DFT-HSE06 gives In substituting for Ga neighboring a vacant Ga site in β-Ga2O3 (C2/m, #12) (charge -1, spin 1, on the Ga site with 4 O at a mean 1.84 Å and the Ga site with 6 O at a mean 2.00 Å, about Cs symmetry) a summed spin population Σρ(Ga) of -0.03 electrons, a summed spin population Σρ(In) of 0.00 electrons and a summed spin population Σρ(O) of 2.03 electrons.

DD-PBE0 on HSE06 geometries gives Li substituting for Ga neighboring P substituting for N in wurtzite GaN (P63mc, #186) (charge state +1, total spin 1/2, approximate point group C1) (remark: this charge is never the stable one) a summed spin population Σρ(Ga) of 0.12 electrons, a summed spin population Σρ(Li) of 0.02 electrons, a summed spin population Σρ(N) of 0.40 electrons and a summed spin population Σρ(P) of 0.45 electrons.